Crystal, Space group, System, Theory, Theoretical bandgap energy [eV]
GeRh2SiSr2, "P4mm, #99", -1% (001) biaxial strain, vdW-DF3-opt1, 0.00
F4Rb2V, "I4/mmm, #139", parallel spin configuration, DFT (PBEsol), 0.45
Au3BiIn, "P3m1, #156", "+3% (0001) biaxial strain, out-of-plane dimension fixed", LAK, 0.00
As2BaCu4, "R-3m, #166", +0.8% (0001) biaxial strain, hybrid DFT (HSE06), 0.00